When the reaction Ti(CH3)2Cp2* → Ti(CH3)Cp2* + CH3* on Si/Ti-terminated Ti5Si3(0001) is calculated with optB88-vdW//rev-vdW-DF2 (remark: this method puts whole depositions too far uphill; the program warned about an electronic state; an adsorbate's ring lies on the surface, and has nearly left its metal), the ΔE of reaction with adsorbates at infinite separation is -2.80 eV.

We ran r2SCAN+rVV10//rev-vdW-DF2 on the reaction Sc(acac)3(g) + SiH4(g) → ScSi(s) + 9/4 CH3C(O)CHCCH2(g) + 15/4 CO(g) + 23/4 H2(g) (acac: acetylacetonate) (remark: this method missed its lab check, putting depositions too far uphill) and found that its electronic contribution to the reaction energy is 15.94 eV, its Gibbs reaction energy at 200 °C, all gases at 1 bar each is 7.73 eV, its Gibbs reaction energy at 300 °C, all gases at 1 bar each is 6.29 eV and its Gibbs reaction energy at 400 °C, all gases at 1 bar each is 4.85 eV.